First-principles data

We ran DFT-r2SCAN on Ba2InRhO6 in Fm-3m and found that its optical dielectric constant (real part, 633 nm) is 5.1 and its imaginary part of the dielectric function at 633 nm is 4.6.
When Ti4Mn2Si5 in Ibam is calculated with DFT-r2SCAN, the largest sphere-integrated spin magnetic moment is 2.35 μ_B and the energy change from the most favourable altermagnetic order to the most favourable competing order is -315 meV per magnetic atom.
When C3N3Cl3 in C2/c is calculated with r2SCAN+rVV10, the B/G is 1.91, the speed of longitudinal sound waves is 3.34 km/s, the transverse sound velocity is 1.86 km/s, the mean sound velocity v_m is 2.07 km/s, the θ_Debye is 241 K and the minimum phonon thermal conductivity is 0.60 W/(m·K).
We ran r2SCAN+rVV10 on C8H8BrN3O2S in P-1 and found that its formation energy per atom is -0.20 eV atom⁻¹.
When DyRh3C in Pm-3m is calculated with DFT-r2SCAN, the formation energy per atom is -0.58 eV atom⁻¹.
When Ti2CoPd in P4/mmm is calculated with DFT-r2SCAN, the CIELAB lightness is 71, the a* value is -1, the CIELAB b* is -7 and the chroma in the CIE L*a*b* colour space is 7.
When Ca2Ni3IrSi4 in P-4m2 is calculated with DFT-r2SCAN, the electronic DOS at the Fermi energy is 0.36 per eV per atom.
When Tm4Mn4Sn7 in I4/mmm is calculated with DFT-r2SCAN, the 5p orbital population per Sn atom (occupied states) is 3.1 and the normalized first moment of the occupied Sn 5p projected density of states about E_F is -2.81 eV.
When LaCuAs2 in Fmm2 is calculated with DFT-r2SCAN, the average net Bader charge per La atom is 1.60 e, the average net Bader charge per Cu atom is 0.12 e and the average net Bader charge per As atom is -0.86 e.
When KNbO(SeO3)2 in Cmc21 is calculated with r2SCAN+rVV10, the 3p orbital population per K atom (occupied states) is 6.0, the occupied K 3p band center relative to the valence band maximum is -10.94 eV, the 4d orbital population per Nb atom (occupied states) is 2.6, the occupied Nb 4d band center relative to the valence band maximum is -3.88 eV, the 4p orbital population per Se atom (occupied states) is 2.1 and the occupied Se 4p band center relative to the valence band maximum is -4.61 eV.
When Ca6Sn2NS in Fm-3m is calculated with r2SCAN+rVV10, the plasma energy is 2.66 eV, the rms Fermi velocity ⟨v_F²⟩^(1/2) is 3.39 ×10⁵ m/s and the figure of merit ρ_0λ is 28.8 ×10⁻¹⁶ Ω m².
We ran DFT-r2SCAN on FeTe2 in C2/m and found that its net magnetic moment μ is 0.00 μ_B/atom.
When Y2UO6 in Immm is calculated with DFT-r2SCAN, the theoretical band gap E_g is 1.89 eV.
When NdIr5 in P6/mmm is calculated with DFT-r2SCAN, the formation energy per atom is -0.30 eV atom⁻¹.
When Nb3OBr7 in P3m1 is calculated with r2SCAN+rVV10 shifted to the HSE06 gap, the ordinary refractive index at 589 nm is 2.60 and the index of refraction along c at a wavelength of 589 nm is 2.32.
When Sr2AuBi2 in C2/m is calculated with r2SCAN+rVV10, the modulus of elasticity in shear is 18.6 GPa, the Young modulus is 48.2 GPa, the Poisson coefficient is 0.30, the crystallographic density D_x is 8.32 g/cm³, the bulk modulus is 38.5 GPa and the A^U is 0.66.
We ran DFT-r2SCAN on Ni4Pd4Pt in I4/mmm and found that its D(E_F) with spin-orbit interaction is 1.19 per eV per atom.
When Pr3GdAl4O12 in R32 is calculated with DFT-r2SCAN, the electron DOS effective mass is 39 m_0, the N_c at 300 K is 6.1e+21 per cm³, the energy separation to the next conduction band of the same spin is 0.00 eV, the spin splitting between the conduction band edges is 0.42 eV, the effective hole mass is 2.0 m_0 and the density of states effective mass of holes is 5.4 m_0.
When SrCo2Sb2 in I4/mmm is calculated with DFT-r2SCAN, the magnetic polarization J is 0.21 T and the Fermi-level spin polarization is -4 %.
We ran r2SCAN+rVV10 on SrGdCuTeS2 in Cmcm and found that its effective electron mass in the a direction is 0.43 m_0, its electron effective mass along the c axis is 1.1 m_0 and its electron effective mass along the b axis is 2.2 m_0.
When Ca3YS4 in Pmmm is calculated with DFT-r2SCAN, the reflectivity at 450 nm is 10 %, the reflectivity at 550 nm is 6 %, the reflectivity at 633 nm is 3 % and the reflectivity at 650 nm is 2 %.
When YAu2(SO4)4 in C2/m is calculated with DFT-HSE06, the theoretical minimum direct band gap is 2.08 eV and the bandgap calculated with spin–orbit coupling (SOC) is 1.94 eV.
When Sc3NiPt2Sn3 in P-62m is calculated with DFT-r2SCAN, the average net Bader charge per Sc atom is 1.62 e, the average net Bader charge per Ni atom is -0.87 e, the average net Bader charge per Pt atom is -1.85 e and the average net Bader charge per Sn atom is -0.10 e.
We ran r2SCAN+U on NaSrNpCl6 in P-31c and found that its net magnetic moment μ is 0.44 μ_B/atom.